* ScTe in Fm-3m, on the lattice of ScSe: DFT-PBEsol calculated band-gap energy 0.00 eV
* ordered Si0.125Ge0.875 in Cm, external pressure of 2 GPa: DFT-PBE calculated band-gap energy 0.00 eV
* NbC in F-43m: SCAN calculated band-gap energy 0.00 eV [lab value: NbC (phase not stated): band gap = 0 eV (a metal, no gap)]
* Ti2ZrSr3O9 in Cmmm, (001)-plane biaxial strain: -2.25%: TPSS calculated band-gap energy 2.39 eV